Calculated properties

Sc₂PtGe (P2₁/m) / r2SCAN / density: 7.78 g/cm³ / energy above competing phases: -25 meV/atom / cohesive energy: 5.55 eV/atom / states at Fermi level: 0.12 per eV per atom
MoGaGe (P3₂12) / r2SCAN / density: 8.77 g/cm³ / energy above competing phases: 20 meV/atom / cohesive energy: 4.25 eV/atom / states at Fermi level: 0.62 per eV per atom